Compound; Space group; Method; ΔHf [eV/atom]; measured
CsTaN2; I-42d; r2SCAN+rVV10; -1.17; -
Sr4Fe3CrO8; I4/mmm; DFT-r2SCAN; -2.31; -
NaCaCrF6; P6322; r2SCAN+U; -3.44; -
devitrite (Na2Ca3Si6O16); -; DFT-r2SCAN; -3.06; formation enthalpy = -8363.8 kJ/mol (298 K)
BaSrSnO4; C2/m; DFT-r2SCAN; -2.61; -
cubic SrSnO3; Pm-3m; DFT-r2SCAN; -2.45; -
strontium selenite; Pnma; DFT-PBE; -1.89; SrSeO3 (phase not stated): formation enthalpy = -1051.8 kJ/mol (298.15 K, reaction calorimetry)
LuBeTaO5; C2/c; r2SCANh; -3.29; -
kesterite copper cadmium germanium sulfide; -; DFT-r2SCAN; -0.51; -
TaNiIr; P21/m; DFT-r2SCAN; -0.47; -
KMnSb; P4/nmm; DFT-r2SCAN; -0.56; -
FeInS3; Cmcm; DFT-r2SCAN; -0.58; -